## wadsleyite (magnesium orthosilicate) [Imma, orthorhombic], element: O
DFT (r2SCAN) results
average screening contribution to the O 1s shift: 2.85 eV